{"compound": "Pca2_1 Hf0.5Zr0.5O2(111) ferroelectric capacitor with Rh(111) electrodes under short-circuit boundary conditions", "system": "6 cation planes thick, ordered alloy, fcc Rh strained to fit the film, abrupt single-domain model, polarization counted from cubic fluorite, with 1/2 H added for each outermost cation at its top interface, polarized away from the top interface", "method": "LDA on r2SCAN+rVV10 geometries", "remark": "not checked against measurements", "normal component of the electric field within the film (negative if directed against the polarisation) [MV/cm]": 0.1}
{"compound": "α-cristobalite SiO2(101) with 4.9 single silanols per nm²", "system": "band of the Si-O stretch of OH bonded to Si (mixed with the bend of OH bonded to Si; motion of the slab's own bonds; 6 modes per cell) at the reacting site before the step Mo(CO)6 → Mo(CO)5* + CO, 1.6 nm² cell", "method": "rev-vdW-DF2", "average length of the stretching bonds [Å]": 1.645}
{"compound": "In-Ga-Zn oxide (amorphous, 1:4:1 metal atomic ratio)", "system": "metal atom (of those within 4 Å) whose 1s level changes most at an O vacancy (charge +2)", "method": "LAK on r2SCAN geometries", "remark": "such values missed their lab check; a learned potential made the glass; most sites include a lasting rearrangement of the glass", "arithmetic mean of the unsigned ⁶⁷Zn quadrupole couplings C_Q (eQV_zz/h) at 8 such zinc sites [MHz]": 35.0, "minimum absolute nuclear quadrupole coupling constant C_Q of zinc-67 among 8 sites where that atom is zinc [MHz]": 11.2, "max abs(C_Q) of ⁶⁷Zn over 8 sites where the atom is Zn [MHz]": 51.5, "1σ variation over 8 Zn sites in the unsigned ⁶⁷Zn NMR quadrupolar coupling C_Q [MHz]": 14.6, "⁷¹Ga QCC magnitude (C_Q), avg. of 21 sites where the metal is Ga [MHz]": 24.8, "minimum absolute ⁷¹Ga quadrupolar coupling constant C_Q among 21 sites where that atom is Ga [MHz]": 5.3}
{"compound": "monoclinic HfO2", "system": "Ca–W complex (CaHf–WHf), charge -2, spin 1, about C1 symmetry, nucleus: Hf with 7 O at 2.04 to 2.24 Å, 3.4 Å from the atom with the most spin", "method": "PBEsol on HSE06 geometries", "remark": "hardly checked against measurements for such a metal; the isotropic part lacks core polarization", "¹⁷⁷Hf Fermi contact hyperfine interaction [MHz]": 9.65, "dipolar ¹⁷⁷Hf hyperfine coupling constant T (A∥ = a_iso + 2T) [MHz]": 0.27}
{"compound": "wurtzite GaN", "space_group": "P63mc", "system": "Fe–Be complex (Fe_Ga–Be_i), charge +1, Cs symmetry, local vibrational mode: the 2nd highest of 7", "method": "r2SCAN meta-GGA", "remark": "may lie within the host's longitudinal optical band", "harmonic vibrational frequency [cm⁻¹]": 782}
{"compound": "Si2Cl6 on Ni/Si-terminated NiSi(111) with 5.2 preadsorbed Cl atoms/nm²", "system": "1.16 nm² cell", "method": "rev-vdW-DF2", "net adsorbate charge (Bader partitioning of the electron density) [e]": 0.00, "adsorption-induced work function change [eV]": -0.07, "upper end of the adsorbate's harmonic vibrational spectrum [cm⁻¹]": 593}
{"compound": "gaseous AsMe2(tBu)", "system": "name: (tert-butyl)dimethylarsine", "method": "binary-encounter-Bethe (BEB) theory on G0W0 levels//ωB97X-D3(BJ)", "remark": "not checked against measurements", "electron energy at the peak of the ionisation cross section [eV]": 68}
{"compound": "uncovered (0001) face of ruthenium", "system": "band of the Ru-F stretch of F bonded to Ru and W (mixed with the skeletal bend at W bonded to five F and three Ru; one mode per cell) at the reacting site before the step WF5* → WF4* + F* (earlier: WF6 dissociates at its bond to F), 1.0 nm² cell", "method": "rev-vdW-DF2", "remark": "such values missed their lab check in r2SCAN+rVV10", "harmonic frequency [cm⁻¹]": 306}
{"compound": "in-plane diffusion of B in the Σ = 7 (321)[-111] symmetric tilt grain boundary of Ir (fcc)", "method": "RPBE", "remark": "the same calculation in r2SCAN missed its lab check", "energy barrier for interstitial boron migration parallel to [-111] [eV]": 0.87, "energy barrier for interstitial boron migration parallel to [1-45] [eV]": 1.69}
{"compound": "Al2O3(1-102) (α phase, clean surface)", "system": "C atom (bonded to 3 H and C) of intact adsorbed acetic acid, coverage 0.82 per nm²", "method": "r2SCAN ΔSCF on r2SCAN+rVV10 geometries", "remark": "not checked against measurements; at best metastable, as a reacted form is lower", "BE(C 1s) − BE(C 1s, C bonded to 3 H and C in AcOH gas) [eV]": -1.08, "initial-state C 1s binding energy shift with respect to C bound to 3 H and another C in gaseous AcOH [eV]": 0.01, "C 1s final-state shift vs. C with 3 H and one C as nearest neighbors in AcOH vapor [eV]": -1.09}
{"compound": "H_ad on the Si-terminated tetragonal WSi2(112) slab already carrying Si adatoms at an areal density of 9.6 nm⁻²", "system": "1.24 nm² cell", "method": "optB88-vdW//rev-vdW-DF2", "remark": "the same calculation in rev-vdW-DF2 missed its lab check on clean surfaces; the surface itself rearranges", "formation energy E_f with respect to gaseous H2 [eV]": -0.36, "change in adsorbate binding energy from the clean surface (positive = weakened, negative = strengthened) [eV]": 0.22}
{"compound": "chemisorbed atomic F layer on the Pt(111) surface", "system": "4.2 F atoms/nm²", "method": "RPBE on rescaled rev-vdW-DF2 geometries", "remark": "the same calculation in rev-vdW-DF2 missed its lab check on pure metals", "mean adsorption energy per F atom, F taken from gaseous HF minus ½ H2, negative if exothermic [eV]": 0.95}
{"compound": "a-InGaZnO4 (cooling rate 3 K/ps)", "system": "Zn atom (bonded to 4 O; 3.60 Å from the defect) at an O vacancy holding one H (charge -1; as H on metal; the missing O was bonded to 3 Ga; nearest metals Ga at 1.7 Å, Ga at 2.0 Å, Ga at 2.2 Å, Ga at 3.0 Å and Zn at 3.3 Å)", "method": "LAK on r2SCAN geometries", "remark": "such values missed their lab check; a learned potential made the glass; metals trap two of the electrons, and in HSE06 such forms are almost never as stable as charge +1", "⁶⁷Zn quadrupole coupling constant (C_Q) [MHz]": 29.2}
{"compound": "galena (PbS)", "system": "Na at an interstitial site (Na_i)", "method": "DD-RSH-CAM + a hydrogenic model with r2SCAN's band mass", "remark": "a lower state may be missing; spin-orbit coupling matters here, and is left out; this method missed its lab check", "(+1/0) CTL above the VBM [eV]": 0.59, "(+1/0) CTL below the CBM [eV]": 0.00}
{"compound": "zinc-blende GaP", "system": "vacancy–H complex (V_Ga–H_i), charge -1, spin 1/2, about Cs symmetry, nucleus: Ga with 4 P at 2.34 to 2.39 Å, 5.83 Å from the atom with the most spin, mean of 2 alike", "method": "HSE06 hybrid DFT", "net spin within the atom's Voronoi cell [electrons]": 0.013, "s-orbital spin population in the atom's PAW sphere [electrons]": 0.002, "local p-channel spin population (PAW-sphere projection) [electrons]": 0.009, "integrated d spin density inside the atomic PAW sphere [electrons]": 0.002}
{"compound": "wurtzite AlN", "system": "Si–N complex (Si_Al–N_i), charge -1, spin 1/2, about C1 symmetry, nucleus: Al with 4 N at 1.89 to 1.93 Å, 2.7 Å from the atom with the most spin", "method": "HSE06 hybrid DFT", "remark": "this charge is never the stable one", "quadrupole coupling constant CQ(²⁷Al) [MHz]": -1.91, "ηQ": 0.26, "net spin within the atom's Voronoi cell [electrons]": 0.088, "local p-channel spin population (PAW-sphere projection) [electrons]": 0.010, "integrated d spin density inside the atomic PAW sphere [electrons]": 0.012}